First-principles data

| formula | system | theory | remark | result |
|---|---|---|---|---|
| OH-terminated amorphous SiO2 (4.1 OH nm⁻²) | band of the Si-H stretch of SiH bonded to two Cl and O (one mode per cell) at the reacting site before the step O-SiHCl2* + H2O → O-SiHCl(OH)* + HCl (earlier: SiHCl3 binds at O-H and loses Cl as HCl), 1.5 nm² surface cell | r2SCAN+rVV10 | not checked against measurements; one small patch, and a learned potential made the glass | infrared intensity I⊥ (per cell, field perpendicular to the surface plane) 12 km/mol |
| clean Si(111)-2×2 with adatoms | band of the antisymmetric deformation of SiH3 bonded to Si (4 modes per cell) at the reacting site after the step Si2H6(g) → SiH3* + SiH3* (at an adatom and the nearest rest atom (bare Si and bare Si)), 1.5 nm² surface cell | DFT (PBEsol) | not checked against measurements; the product may have lower forms; rough, from few k-points | IR intensity per cell summed over both in-plane directions 220 km/mol |